DFT results

DFT-PBEsol run on TaNbC (No. 156), using the TaNbN cell parameters finished: phonon resistivity ρ_ph perpendicular to c at T = 300 K = 24.72 micro-ohm cm, ρ_c (phonon-limited, 300 K) = 21.97 micro-ohm cm, λ_ep = 0.277, mean free path l_e of conduction electrons at 300 K = 10.70 nm